Calculated properties

H-terminated 4H-SiC(000-1) with bilayer steps, band of the bend of SiH bonded to three C (4 modes per cell) at the reacting site before the step H* + H* → H2(g) (at two neighbouring atoms of a step's edge (Si-H and Si-H); with very narrow terraces), in-plane cell area of 2.6 nm²; PBEsol (remark: not checked against measurements; less sure, as it couples to atoms that were held); IR intensity per cell with the field normal to the surface: 33 km/mol
an O vacancy near the interface of amorphous HfO2 on amorphous InGaZn4O7, 3.1 Å into the amorphous HfO2 from interface 2, at a site bonded to 3 Hf + 1 Zn; HISS (remark: one site in one model; a nearby site is lower; a lower state of another sort isn't counted; not converged with the cell's size; a lower structure may be missing; the same calculation in HSE06 missed its lab check); spacing of the (q/q−1) and (q+1/q) charge transition levels, U_eff = ε(q/q−1) − ε(q+1/q), at q = +1: -0.30 eV
the reactant complex of the gas-phase protolysis Ir(MeCp)(chd) + HCOOH → Ir(HCOO)(chd) + MeCpH, singlet; MeCpH: 1-methylcyclopentadiene, chd: 1,3-cyclohexadiene; ωB97M-V//ωB97X-D3(BJ) (remark: not checked against measurements); enthalpy relative to the separated reactants at 298 K: -30.4 kJ mol⁻¹
clean TiN(100), C atom (bonded to 2 H and 2 C; one of 2 alike) of intact adsorbed 3-hexyne, at a coverage of 0.86/nm²; r2SCAN ΔSCF on r2SCAN+rVV10 geometries (remark: not checked against measurements; a bond of the surface opens); initial-state part of the C 1s shift (relative to C bonded to 2 H and 2 C in gaseous hexyne, after adding the adsorbate-free surface's work function): -0.82 eV
second transition state in the aqueous cleavage of the Si-H bond of Si(OSiH3)3-H (a cluster model of silicon's native oxide) by HO2⁻ (keeping its O-O bond), 3 further explicit waters, etchant at 1 mol/L, associative path; at this point: Si-H breaks and H transfer; ωB97M-V/SMD//B3LYP-D4; Wiberg bond order between the central Si and the leaving H: 0.24; IAO partial charge of the central Si: 1.79 e; leaving H atom charge (IAO): -0.27 e
dissociative electron ionisation of an isolated NbF2Cl molecule giving neutral NbFCl, F⁺ and 2 outgoing electrons; PBE0-D3(BJ)//ωB97X-D3(BJ) (remark: not checked against measurements); thermochemical threshold at 0 K: 23.20 eV
diamond-cubic germanium, P at a substitutional site, at the measured lattice, charge +1, Td symmetry, local vibrational mode: the only one, 3-fold degenerate; r²SCAN; mode kinetic energy fraction on the defect P: 0.77; fraction of the mode's kinetic energy on a Ge atom 2.42 Å from the defect's P atom (largest fraction among 4 such atoms): 0.05; 2nd largest fractional contribution to the mode kinetic energy among the 4 Ge neighbours 2.42 Å away from the P of the defect: 0.05; fraction of the mode's kinetic energy on a Ge atom 2.42 Å from the defect's P atom (3rd largest fraction among 4 such atoms): 0.05; fraction of the mode's kinetic energy on a Ge atom 2.42 Å from the defect's P atom (4th largest fraction among 4 such atoms): 0.05
α-AlF3(01-12) plus one AlF3 unit, reaction Al* + 3 F* + Hacac(g) → AlF2(acac)(g) + HF(g) at the added Al atom (originally bonded to 5 F), surface area of 1.92 nm² per cell; RPBE//r2SCAN+rVV10 (remark: r2SCAN+rVV10 missed its lab check on which materials etch); overall reaction energy per atom removed: 0.93 eV
Al3V [I4/mmm], V on Al's site, the 2b Al site, D022 structure; PBEsol + defect scattering theory (remark: not checked against measurements; only the initial slope, as a whole at.% may add far less; it's magnetic in only some functionals); isotropic average of the dilute-limit defect resistivity per at.%: 113 μΩ cm per at.%
polar orthorhombic (Pca21) Hf0.5Zr0.5O2 with La on 6.25% of the cation sites and compensating vacancies on 1.56% of the O sites, (111) film, -1% biaxial strain, Hf15Zr15La2O63 SQS cell, homogeneous polarization switching with polar and spacer layers interchanged; PBEsol (remark: the same calculation in r2SCAN+rVV10 missed its lab check; real films switch at far lower fields); intrinsic switching field from the maximum slope of the energy path, forward: 7.9 MV/cm; homogeneous-switching coercive field from the path's steepest slope, backward: 5.6 MV/cm
Rb2LaNb2O7 [Cmcm], r2SCAN structure, axes c < b < a; PBEsol; Fermi velocity averaged over the Fermi surface: 5.51 ×10⁵ m/s
α-cristobalite SiO2(101) with 4.9 single silanols per nm², band of the Si-O stretch of O bonded to Hf and Si (mixed with the Hf-O stretch of O bonded to Hf and Si; one mode per cell) at the reacting site before the step Hf-O-H* + SiCl4 → Hf-O-SiCl3* + HCl (earlier: HfCl4 binds at O-H and loses Cl as HCl, then H2O replaces the grafted group's Cl with OH, releasing HCl (three times)), 1.6 nm² cell; r2SCAN+rVV10 (remark: not checked against measurements); IR intensity per cell with the field normal to the surface: 380 km/mol
PtAl [P213], free-standing 1.18 nm diameter [111] nanowire, 64 atoms per repeat, as Al32Pt32; RPBE on rescaled r2SCAN geometries (remark: this method missed its lab check on elements' work functions); WF: 4.52 eV
perovskite BaTiO3 with 6 Ca for Ba in 8 formula units, one quasi-random cell, stress-free, space group P42mc; r2SCAN+rVV10 (remark: not checked against measurements); effective coordination number (ECoN) of Ba: 11.0; maximum Ba displacement from the ideal position: 0.03 Å; average Ti bond length: 1.940 Å; shortest Ti–ligand distance: 1.830 Å; effective coordination number (ECoN) of Ti: 5.5; maximum Ti displacement from the ideal position: 0.19 Å
the aqueous conversion of [CoF2(OH)(H2O)3] (octahedral, singlet) to [CoF2(OH)(H2O)2] (trigonal bipyramidal, quintet), balanced by liquid water; LC-ωPBE-D3(BJ)/SMD//B3LYP-D4 with no outer waters (remark: not checked against measurements; a closed shell was kept, though an open one is lower); standard-state Gibbs free energy change (25 °C): -19.7 kJ mol⁻¹
the reaction AlHF* → AlH* + F* on Al/Rh-terminated RhAl(110); harmonic transition-state theory on RPBE//rev-vdW-DF2; log10 of the reverse rate constant in s⁻¹ at 300 °C, per site at unit coverages: 11.1
gaseous Ru(C4H6)(CO)2⁺, doublet, cation of: (butadiene)dicarbonylruthenium; ωB97X-D3(BJ); Ru partial atomic charge (Hirshfeld): 0.39 e; Hirshfeld charge on the butadiene ligand: 0.42 e; charge per CO ligand (Hirshfeld): 0.09 e; Hirshfeld atomic spin population of ruthenium: 0.97; Hirshfeld spin population on the butadiene ligand: 0.02; Hirshfeld spin population on each CO ligand: 0.00
(100) slab in vacuum with 8 cation layers cleaved from bulk α-PbO2-type SnO2 (space group Pbcn), bare slab, Miller indices for a 4.7 × 5.7 × 5.2 Å cell; r2SCAN+rVV10 (remark: not checked against measurements); surface formation energy (mean of both faces): 2.15 J/m^2; E − E_bulk(rutile, P42/mnm): 543.6 meV per cation; energy of the parent bulk crystal relative to bulk rutile (P42/mnm): 41.3 meV per cation; size of the vacuum-level shift from one face to the other: 0.00 eV
bixbyite yttrium sesquioxide, interstitial As (As_i) diffusion, path: the lowest for long-range travel, charge -1; PBEsol (remark: a rival form or path lies close; not checked against measurements); migration volume (positive if pressure raises the barrier): -1.4 Å3; strain derivative of the migration barrier for biaxial strain in the (001) plane (tensile positive), minimum over orientations: -101 meV/%; maximum ∂Em/∂ε_biax over orientations, (001) plane, tensile strain positive: 77 meV/%; (∂Em/∂ε)_min over orientations, uniaxial stress along [110], tension positive: -85 meV/%; (∂Em/∂ε)_max over orientations, uniaxial stress along [110], tension positive: 86 meV/%
amorphous-like RuO2 layer on Ru(0001) with 3.8 surface OH per nm² (modelling Ru's native oxide), HfCl4 adsorbed, 1.57 nm² surface unit cell, gas-phase pressure of 10 Pa; transition-state theory on r2SCAN+rVV10 (remark: not checked against measurements; includes a change of the surface's moments; one patch of a glass that a learned potential made); log10 of the equilibrium fractional coverage by the intact molecule at 250 °C, ignoring reactions: 0.0
low-density a-InGaZnO4 model with ρ = 4.75 g·cm⁻³, O atom (bonded to 1 In and 2 Ga at 1.81 to 2.14 Å), melt-quench model no. 3, without defects; r²SCAN (remark: such values missed their lab check; a learned potential made the glass); ¹⁷O QCC (C_Q): 5.29 MHz; electric field gradient asymmetry parameter: 0.52
otherwise H-passivated Si(001)-2×1 surface, reaction SiHCl3(g) → SiHCl2* + Cl* (dissociative adsorption; SiHCl2 goes to the Si atom and Cl to the Ga atom) at the two atoms of one dimer (bare Si and bare Ga), A = 2.36 nm² per surface cell; transition-state theory on r2SCAN+rVV10 (remark: this method missed its lab check on barriers); log₁₀ of the first-order rate constant for reaction from the adsorbed state, in s⁻¹, at 800 °C: 9.8; log₁₀ of the first-order rate constant for reaction from the adsorbed state, in s⁻¹, at 1000 °C: 10.1
the product complex of the gas-phase ligand exchange TiF4 + Al(CH3)2Cl → TiClF3 + Al(CH3)2F, singlet; ωB97X-D3(BJ); Al–F distance (bond formed in the reaction): 1.83 Å; Mayer bond index of the Al-F bond that the reaction creates: 0.55
a 5-layer stack of BN in Ab Bc Ca Ab Ca stacking, sites lettered from the bottom, anions in capitals; HSE06 on r2SCAN+rVV10 geometries (remark: not checked against measurements); conduction band minimum at M relative to the top vacuum level: -1.005 eV; layer-projected weight of the conduction band minimum (CBM) on layer 1 from the bottom: 4 %; layer-projected weight of the conduction band minimum (CBM) on layer 2 from the bottom: 16 %; layer-projected weight of the conduction band minimum (CBM) on layer 3 from the bottom: 31 %; layer-projected weight of the conduction band minimum (CBM) on layer 4 from the bottom: 43 %; layer-projected weight of the conduction band minimum (CBM) on layer 5 from the bottom: 7 %
clean NiSi(010) (Pnma setting, b the shortest axis), C atom (in C2H5Ga; bonded to 3 H and C) of reacted GaEt3 (split into C2H5Ga (on Ni) and 2 × C2H5 (on Si)), at a coverage of 0.89/nm²; r2SCAN ΔSCF on r2SCAN+rVV10 geometries (remark: its lab check passed, but had no case like this; the thin slab distorts; the surface is metastable, as it has a lower form; other products may be lower); Fermi-referenced C 1s XPS binding energy calibrated to a single measured peak: 284.97 eV
the gas-phase dissociation MoO2(OiPr) → MoO(OiPr) + O; r2SCAN-D4//ωB97X-D3(BJ) (remark: not checked against measurements); energy required to break the bond at T = 0 K: 6.58 eV
gaseous InH2Br, name: bromodihydridoindium; PBE0-D3(BJ)//ωB97X-D3(BJ) (remark: not checked against measurements); ionization energy without geometry relaxation: 9.99 eV; adiabatic ionization potential: 9.70 eV; vertical electron affinity (VEA): 0.53 eV; adiabatic electron affinity (EA_a): 1.14 eV; first VDE of the corresponding monoanion: 1.98 eV
dissociative electron attachment to gas-phase MoH6 yielding MoH5⁻ + H; PBE0-D3(BJ)//ωB97X-D3(BJ) (remark: not checked against measurements); thermochemical threshold at 0 K: 0.99 eV
the gas-phase reaction VCl3(SMe) → VCl3 + SMe; r2SCAN-D4//PBE0-D3(BJ) (remark: not checked against measurements); BDE_298: 252.6 kJ mol⁻¹
amorphous oxide of In and Zn in the atomic ratio 1:1, Zn atom (bonded to 4 O; 3.26 Å from the defect) at an O vacancy (charge 0; the missing O was bonded to 3 In and 1 Zn; nearest metals Zn at 1.9 Å, In at 2.1 Å, In at 2.2 Å, In at 2.7 Å and Zn at 3.3 Å); LAK on r2SCAN geometries (remark: such values missed their lab check; a learned potential made the glass; the structure isn't a minimum in HSE06; it may ionize in a larger cell); ⁶⁷Zn quadrupolar coupling constant C_Q: -16.9 MHz
gas-phase reaction Ir(thd)(cod) → Ir(cod) + thd, cod: 1,5-cyclooctadiene, thd: 2,2,6,6-tetramethyl-3,5-heptanedionato; PBE0-D3(BJ) (remark: not checked against measurements); BDE_298: 493.9 kJ mol⁻¹; reaction entropy at 298 K and 1 bar: 247 J/(mol K)
Si28B6P4O75 glass (a borophosphosilicate with Si, B and P in the atomic proportions 14:3:2), one Ar atom, most stable site in a single supercell, center 3.09 Å from the nearest unperturbed host atom, shortest guest–host distance d(Ar–O) = 3.17 Å; PBE0-D3(BJ) on r2SCAN+rVV10 geometries (remark: not checked against measurements; the glass is a bond-switching model); insertion energy (from the gas phase, negative when bound): -0.21 eV